Calculated properties

Within r2SCAN+U, the (010) surface of La3MoO7 [P212121] (ending in 2 O (out of 3 O) over half a plane of La2Mo2, O (out of 3 O), O, La4O6, O, 3 O and La2Mo2) is found to have a surface energy γ of 1.06 J/m². Within r2SCAN, the B2 Cr2 Ir1(221) surface [Pnnm] (Cr2B2-terminated, with Ir beneath) is found to have a surface energy γ of 2.47 J/m². the C5 V6(0001) surface [P3_112] (terminated by half a layer of C, with 3 V beneath) was studied in r2SCAN, where its surface energy γ equals 3.50 J/m². Within r2SCAN, the Cu1 La1 O1 S1(102) surface [P4/nmm] (CuO-terminated, with LaS beneath) is found to have a surface energy γ of 0.65 J/m². the O8 Ta2 Zn3(001) surface [C2/c] (terminated by half a layer of Zn, with 2 O beneath) was studied in r2SCAN, where its surface energy γ equals 1.02 J/m². Within r2SCAN, the (101) surface of BiMnS2Cl [Pnma] (ending in Cl over S) is found to have a surface energy γ of 0.25 J/m². the Bi7 C12 La21 Mn8(110) surface [Fm-3m] (terminated by 2 Bi, with 2 La and 4 La beneath) was studied in r2SCAN, where its surface energy γ equals 0.96 J/m². Within r2SCAN+rVV10, the Bi2 Pb2 Te5(10-10) surface [P-3m1] (terminated by half a layer of Pb2Te, with BiTe2 beneath) is found to have a surface energy γ of 0.54 J/m². Within r2SCAN, the Ir1 La2 O6 Zn1(010) surface [P2_1/c] (terminated by 2 O, with La beneath) is found to have a surface energy γ of 1.38 J/m². The (101) surface of Pt2CuZn [I4/mmm] (ending in half a plane of Zn over Pt) was studied in r2SCAN, where its surface energy γ equals 2.00 J/m². Within r2SCAN, the Ba2 La2 O12 W2 Zn1(10-17) surface [R-3] (O-terminated, with O, O and O beneath) is found to have a surface energy γ of 0.82 J/m². Within r2SCAN, the delafossite-type CuTaN2(01-18) surface (N-terminated, with CuTa beneath) is found to have a surface energy γ of 1.38 J/m². Within r2SCAN+rVV10, the cubic K3Sb(110) surface (K3Sb-terminated, with K3Sb beneath) is found to have a surface energy γ of 0.37 J/m². Within r2SCAN, the Bi1 La6 Sn1(101) surface [P4/mmm] (terminated by half a layer of LaBi, with 2 La beneath) is found to have a surface energy γ of 0.83 J/m². Within r2SCAN, the Bi1 Ga1 Pd2 Zr2(001) surface [I-42d] (terminated by half a layer of Pd, with Zr beneath) is found to have a surface energy γ of 1.61 J/m². Within r2SCAN, the Pu1 S1(0001) surface [R-3m] (terminated by half a layer of Pu, with S beneath) is found to have a surface energy γ of 1.60 J/m². the Na2 O8 P1 Tm1 W1(001) surface [Ibca] (terminated by 2 O, with W beneath) was studied in r2SCAN, where its surface energy γ equals 0.38 J/m². Within r2SCAN+U+rVV10, the Cl9 Rb3 W2(10-10) surface [P6_3/mmc] (terminated by half a layer of RbCl, with 2 Cl beneath) is found to have a surface energy γ of 0.18 J/m². Within r2SCAN, the B4 Ce1 Re1(010) surface [Pbam] (terminated by 2 B, with Ce beneath) is found to have a surface energy γ of 2.48 J/m². the S2 Se3 Sn4(101) surface [C2/m] (S2 Se3 Sn4-terminated, with S2 Se3 Sn4 beneath) was studied in r2SCAN+rVV10, where its surface energy γ equals 0.33 J/m². the Ba3 Bi1 O1(110) surface [Pm-3m] (terminated by half a layer of Ba, with BaBiO beneath) was studied in r2SCAN+rVV10, where its surface energy γ equals 0.51 J/m². the Al2 Mn1 Te4(001) surface [I-42m] (terminated by half a layer of Mn, with 2 Te beneath) was studied in r2SCAN+rVV10, where its surface energy γ equals 0.46 J/m². Within r2SCAN, the Co1 Mn3(011) surface [Immm] (terminated by half a layer of Mn, with Mn and Co beneath) is found to have a surface energy γ of 1.97 J/m². the Ca3 Ga1 Na3 P4(11-20) surface [P6_3mc] (terminated by Na (out of NaCaP), with CaP (out of NaCaP) and NaCaGaP2 beneath) was studied in r2SCAN, where its surface energy γ equals 0.62 J/m².